Computed values

crystal  space group  case  theory  remark  result
SiC  P6_3mc  1/3[2-1-10](0001) slip, shuffle set  LDA on r2SCAN geometries  not checked against measurements  unstable stacking fault energy (also relaxed sideways) 3690 mJ/m²
Ge  Fd-3m  slip by 1/2[1-10] on (111), in the shuffle set, under 2% tensile biaxial strain in the plane  HSE06 on r2SCAN geometries  not checked against measurements  unstable stacking fault energy (relaxed only along the normal) 1621 mJ/m²